At the DFT-PBE level, tetragonal YFe₂Si₂(1 0 0) (space group I4/mmm) (thickness t = 5.9 Å) (remark: doubtful: it includes the strain energy of another functional's geometry) shows an E_surf of 2.35 J m-2. Experimentally, undoped Al2Se3 (α, monoclinic, Cc) has a band gap of 3.1 eV. According to DFT-PBEsol, I substituting for Se (site 1 of 3) in Al2Se3 (space group Cc) (1 in 18) has a calculated maximum bandgap in the neighbourhood of the Fermi energy of 1.603 eV and a calculated E_gap (HOMO-LUMO) of 0.000 eV. According to DFT-PBE, orthorhombic InGa₃Sb₃As (space group Amm2) has a bulk modulus of 47 GPa. At the DFT (LDA) level, orthorhombic InSc₂N₃(0 1 0) (space group Immm) (thickness t = 4.5 Å) shows an E_surf of 1.23 J m-2. At the PET-OMAD-S+D3(BJ) (machine-learned potential) level, rhombohedral In₂PAs(112̄0) (space group R3m) (thickness t = 10.6 Å) shows an E_surf of 0.85 J m-2. Experimentally, NiO (R-3m) has an ordered moment of 2 μB (rhombohedral, for Ni, neutron diffraction). At the LDA+U level, rhombohedral NiO (nickel oxide) (space group R3̄m) shows a maximum local spin moment of 1.687 μB. At the rev-vdW-DF2 level, Mn substituting for Ni in RuNiAl2 (space group Fm-3m) (1 in 8) (remark: doubtful: it includes the strain energy of another functional's geometry) shows a substitution energy E_sub of 0.75 eV. At the DFT-PBE level, orthorhombic NaMgVO₄ (space group Cmcm) shows an orientationally averaged electronic relative permittivity ε_r,∞ of 3.368 and an isotropically averaged refractive index n(λ → ∞) of 1.835. At the optB88-vdW level, hexagonal Ta₂NbN₃ (space group P6̄2m) (remark: doubtful: it includes the strain energy of another functional's geometry) shows an E_form of -1.54 eV/atom. At the MACE-MPA-0+D3(BJ) (machine-learned potential) level, tetragonal Sr₂ZrTiO₆ (space group P4/m) shows a bulk modulus of 164 GPa. According to DFT (LDA), Pd substituting for Co in tetragonal YCoGa₅ (space group P4/mmm) (1 of 4 replaced) has a density of states N(E) averaged over approximately E_F ± 0.4 eV of 0.359 states/eV per atom. At the DFT-PBEsol level, a neutral Ge vacancy (site 2 of 7) in orthorhombic Ge₇Si (space group Pmn2₁) (simulation box of 32 atoms) shows a mean outward relaxation of the nearest neighbours around the defect of -0.275 Å and a greatest distance moved by any host atom of 0.451 Å.